Simulation summary

Compound, Symmetry, System, measured, Theory, Remark, Result
CaSrZnN2, I4mm, -, -, PET-OMat-S (machine-learned potential), -, lowest q = 0 optical phonon frequency ν_opt (minus sign if imaginary) 114.4 cm⁻¹; direction-averaged lattice contribution to the thermal conductivity at room temperature 2.982 W/(m·K); in-plane (⊥ c) lattice thermal conductivity at room temperature 2.894 W/(m·K); κph ∥ c at room temperature 3.156 W/(m·K); lattice thermal conductivity (κxx + κyy + κzz)/3 at room temperature with one isotope per element 3.007 W/(m·K)
Zr8In, I4/mmm, with the lattice vectors of Ti8In, -, r2SCAN, -, lowest q = 0 optical phonon frequency ν_opt (minus sign if imaginary) 84.54 cm⁻¹
K2NaLuF6, I4/m, -, -, SevenNet-l3i5 (machine-learned potential), -, lowest q = 0 optical phonon frequency ν_opt (minus sign if imaginary) -44.85 cm⁻¹
Cs4AuHCl2, P2/m, +1% uniaxial strain along [010], -, HSE06, -, lowest q = 0 optical phonon frequency ν_opt (minus sign if imaginary) 24.65 cm⁻¹
Si7C, Cm, -, -, r2SCAN, -, lowest q = 0 optical phonon frequency ν_opt (minus sign if imaginary) 104.7 cm⁻¹
Zr2Pt2GaSb, I-42d, -, -, r2SCAN, -, lowest q = 0 optical phonon frequency ν_opt (minus sign if imaginary) 98.73 cm⁻¹; direction-averaged lattice contribution to the thermal conductivity at room temperature 12.03 W/(m·K); in-plane (⊥ c) lattice thermal conductivity at room temperature 12.05 W/(m·K); κph ∥ c at room temperature 11.98 W/(m·K); lattice thermal conductivity (κxx + κyy + κzz)/3 at room temperature with one isotope per element 12.26 W/(m·K)
Hf3TaO, Pm-3m, "under uniaxial strain of +4.5% in the [110] direction, other dimensions fixed", -, r2SCAN, -, lowest q = 0 optical phonon frequency ν_opt (minus sign if imaginary) 93.46 cm⁻¹
TaWMoRu, F-43m, -, -, LDA, -, lowest q = 0 optical phonon frequency ν_opt (minus sign if imaginary) 122.8 cm⁻¹
AuSn2, R-3m, -, -, MACE-MPA-0 (machine-learned potential), doubtful, lowest q = 0 optical phonon frequency ν_opt (minus sign if imaginary) 93.61 cm⁻¹
Ca2AuSb, Fm-3m, -, -, PBEsol, -, lowest q = 0 optical phonon frequency ν_opt (minus sign if imaginary) 39.32 cm⁻¹
MgZrZn, P4/nmm, -, -, PBEsol, -, lowest q = 0 optical phonon frequency ν_opt (minus sign if imaginary) 70.47 cm⁻¹
SiGe7, P-4m2, at 2 GPa, -, HSE06, -, lowest q = 0 optical phonon frequency ν_opt (minus sign if imaginary) 74.58 cm⁻¹
Mg3Pt2Au, P4/mmm, -1.5% isotropic strain within the (110) plane, -, r2SCAN, -, lowest q = 0 optical phonon frequency ν_opt (minus sign if imaginary) 60.47 cm⁻¹
CdZn3S4, P-4m2, -, -, r2SCAN, -, lowest q = 0 optical phonon frequency ν_opt (minus sign if imaginary) 55.61 cm⁻¹
SnMgSe2, P63mc, "ε_[1-100] = -0.8%, uniaxial", -, r²SCAN+rVV10, -, lowest q = 0 optical phonon frequency ν_opt (minus sign if imaginary) 22.12 cm⁻¹
Mg5SSeTe3, R3m, "ε_[0001] = -1.6%, uniaxial", -, PBEsol, -, lowest q = 0 optical phonon frequency ν_opt (minus sign if imaginary) 25.53 cm⁻¹; ε∞ (isotropic average) 5.286; directionally averaged long-wavelength refractive index 2.299; double refraction (ne − no) -0.010
Ba3As2Bi, P-62m, -, -, PBEsol, -, lowest q = 0 optical phonon frequency ν_opt (minus sign if imaginary) 33.09 cm⁻¹
SrBi2O4, C2/m, -0.75% isotropic strain within the (100) plane, -, PET-OMAD-S+D3(BJ) (machine-learned potential), -, lowest q = 0 optical phonon frequency ν_opt (minus sign if imaginary) 42.83 cm⁻¹
Ta5Pd2, I4/mmm, -, -, EAM (force field), -, lowest q = 0 optical phonon frequency ν_opt (minus sign if imaginary) 61.53 cm⁻¹
Mg2GeSiAs4, I-42m, -, -, PET-MAD-S 1.6 (machine-learned potential), -, lowest q = 0 optical phonon frequency ν_opt (minus sign if imaginary) 81.62 cm⁻¹
Y2S3, R-3, -, Y2S3 (P21/m): refractive index = 2.61 (at 589 nm), PBEsol, -, lowest q = 0 optical phonon frequency ν_opt (minus sign if imaginary) 88.60 cm⁻¹; ε∞ (isotropic average) 5.988; directionally averaged long-wavelength refractive index 2.447; double refraction (ne − no) -0.136
Ba2Ag2SeTeBr2, P4mm, -, -, r2SCAN, -, lowest q = 0 optical phonon frequency ν_opt (minus sign if imaginary) 11.53 cm⁻¹
NaLiIn2Te4, I-4, +4.5% shear strain between [001] and [100], -, r2SCAN, -, lowest q = 0 optical phonon frequency ν_opt (minus sign if imaginary) 38.25 cm⁻¹; ε∞ (isotropic average) 5.995; directionally averaged long-wavelength refractive index 2.448
ZnZrO3, Pnma, -, -, r²SCAN+D3(BJ)-ATM, -, lowest q = 0 optical phonon frequency ν_opt (minus sign if imaginary) -59.37 cm⁻¹; ε∞ (isotropic average) 4.808; directionally averaged long-wavelength refractive index 2.193